DFT results

DFT-r2SCAN gives tetragonal Cu2CdSiS4 (I-42m) a median of the optical transition energies of 5.773 eV.
evGW0@r2SCAN gives orthorhombic AgInTe2 (Pca21) a median of the optical transition energies of 3.161 eV.
TASK gives orthorhombic ScInS3 (Cmc21) a median of the optical transition energies of 6.178 eV.
DFT-PBEsol gives cubic CsSbN2 (Fd-3m) a median of the optical transition energies of 4.675 eV, a G_VRH of 33.42 GPa, a VRH-averaged elastic modulus E of 88.65 GPa, a C11 of 103.1 GPa and a C12 of 76.12 GPa.
TASK predicts that tetragonal Cs2PdHgBr6 (I4/mmm) has a median of the optical transition energies of 6.341 eV.
DFT-PBEsol gives hexagonal BaSrNH (P63mc) a median of the optical transition energies of 4.022 eV.
MVS predicts that cubic Kr (Fm-3m) has a median of the optical transition energies of 14.54 eV.
DSH gives trigonal Na2TeF6 (P-31m) (P-31m ordering, 67% unlike pairs) a median of the optical transition energies of 12.71 eV.
DFT-PBEsol predicts that Sr4O2TeSe (Amm2) has a median of the optical transition energies of 5.352 eV.
rev-vdW-DF2 gives BS (P-3m1) a median of the optical transition energies of 6.881 eV.
r2SCAN+D3(BJ) predicts that trigonal H8TiN2F6 (P-3m1) (under 1 GPa) has a median of the optical transition energies of 12.26 eV.
DFT-PBEsol gives rhombohedral Y6WO12 (R-3) a median of the optical transition energies of 8.285 eV.
HSE06+BSE gives trigonal Sn3Cl2Br4 (P-3m1) a median of the optical transition energies of 4.687 eV.
MGGAC predicts that tetragonal CaSnN2 (P4/nmm) has a median of the optical transition energies of 6.524 eV.
HSE06+BSE predicts that tetragonal KAlSe2 (I4/mcm) has a median of the optical transition energies of 5.893 eV.
r2SCAN+rVV10 gives MoO3-II a median of the optical transition energies of 5.904 eV.
DFT-r2SCAN gives Ba2CdSe2F2 (P-4m2) (+1.2% shear strain between [100] and [001]) a median of the optical transition energies of 6.063 eV, an E_strain of 0.361 meV atom⁻¹ and a shear stress component of 0.375 GPa.
OFR2 predicts that rhombohedral SbP3 (R3) has a median of the optical transition energies of 2.042 eV.
TASK gives orthorhombic CaZrO3 (Amm2) a median of the optical transition energies of 9.901 eV.
DFT-r2SCAN gives rhombohedral NaCdF3 (R3c) (+1% [11-20] uniaxial strain) a median of the optical transition energies of 12.79 eV, an E_strain of 0.191 meV atom⁻¹ and a uniaxial stress (tension positive) of 0.518 GPa.
DFT-HSE06 predicts that triclinic Rb2GeBr3Cl2I (P1) (Cm ordering, 40% unlike pairs) has a median of the optical transition energies of 8.241 eV.
DFT-PBEsol predicts that K2CuAgHf2Se6 (Amm2) has a median of the optical transition energies of 3.579 eV.
DFT-PBEsol gives orthorhombic Mg2MoO5 (Cmcm) (under 15 GPa) a median of the optical transition energies of 4.915 eV.
DFT-PBEsol gives orthorhombic ScAl3N4 (Amm2) (C2 ordering) a median of the optical transition energies of 6.907 eV and a ΔE relative to the Amm2 configuration of 0.001 meV atom⁻¹.
r2SCAN+rVV10 predicts that trigonal SrPbZn2O2S2 (P3m1) (+1.2% [11-20] uniaxial strain) has a median of the optical transition energies of 6.219 eV, an E_strain of 0.713 meV atom⁻¹ and a uniaxial stress (tension positive) of 1.016 GPa.
DFT-PBEsol predicts that Al4CO4 (Cmc21) (+1% uniaxial strain along [100], other dimensions held) has a median of the optical transition energies of 8.700 eV, an E_strain of 0.980 meV atom⁻¹ and a uniaxial stress (tension positive) of 2.779 GPa.
MS1 gives orthorhombic GaSeCl (Pmmn) a median of the optical transition energies of 5.395 eV.
DFT-PBEsol predicts that trigonal RbLiGeF6 (P312) ((11-20) in-plane biaxial strain of +2%) has a median of the optical transition energies of 15.18 eV, an E_strain of 1.036 meV atom⁻¹ and a mean biaxial stress (tension positive) of 0.923 GPa.
DFT-PBEsol gives Au4TeSeS6 (P1) (on the lattice of Ag4TeSeS6) a median of the optical transition energies of 2.472 eV.
DFT-PBEsol gives tetragonal Fr2NaLiSe2 (P-4m2) (-1.5% [100] uniaxial strain) a median of the optical transition energies of 5.191 eV, an E_strain of 0.616 meV atom⁻¹ and a uniaxial stress (tension positive) of -0.402 GPa.
DFT-r2SCAN predicts that 3R β-CuCNS (R3m) has a median of the optical transition energies of 5.536 eV.
MGGAC gives calcite-type GaBO3 a median of the optical transition energies of 12.96 eV.